HISS gives an O vacancy with added N near the interface of Al2O3 on In0.5Ga0.5As(110) (0.3 Å into the amorphous Al2O3 from interface 1, the upper (110) face of In0.5Ga0.5As against Al2O3) (remark: one site in one model; one charge is only metastable; includes a wider rearrangement of the stack; the same calculation in HSE06 missed its lab check) a transition level above valence band of In0.5Ga0.5As (+2/+1) of -1.05 eV and a transition level above valence band of In0.5Ga0.5As (+1/0) of -0.15 eV.